Computed values

(001) Ta<sub>4</sub>SiSe<sub>8</sub> surface (#216), 10.3 Å thick film / rVV10 (remark: doubtful: the gap is so narrow that the bands may be crossed or inverted) / theoretical E<sub>g</sub>^dir: 0.140 eV
intermetallic Ti<sub>2</sub>Co<sub>3</sub>Al<sub>2</sub> (#160) / EAM (force field) (remark: doubtful: it relaxed to a cell whose proportions differ from the given one's by over 8%; without LO-TO splitting) / highest phonon wavenumber at q = 0 (without LO–TO splitting): 306 cm-1
(100) intermetallic YZn<sub>2</sub>Ga<sub>2</sub> surface (#139), 12.1 Å thick film / LDA (remark: doubtful: it includes the strain energy of another functional's geometry) / surface energy σ: 1.34 J/m^2
beryllium mercury telluride BeHg<sub>2</sub>Te<sub>3</sub> (#36), (100) surface plane, 13.1 Å thick film / r2SCAN / surface energy σ: 0.13 J/m^2
scandium zirconium nitride ScZr<sub>4</sub>N<sub>4</sub> (#87) / PBEsol / lowest Γ-point phonon frequency excluding acoustic modes (imaginary reported as negative): 191.8 cm-1
silver copper phosphide AgCu<sub>5</sub>P (#123), tellurium substitutional on phosphorus, site fraction 1/4 / vdW-DF2 / average DOS within approximately ±0.4 eV of the Fermi level: 0.322 states/eV per atom
indium rhodium bromide InRhBr<sub>6</sub> (#5), 2D sheet, 2 monolayers / rev-vdW-DF2 / E<sub>vac</sub> − E<sub>CBM</sub>: 4.95 eV
intermetallic In<sub>12</sub>SnBi<sub>3</sub> (#123), neutral indium-site vacancy (site 5 of 5), 32-atom supercell / r2SCAN (remark: doubtful) / average DOS within approximately ±0.4 eV of the Fermi level: 0.415 states/eV per atom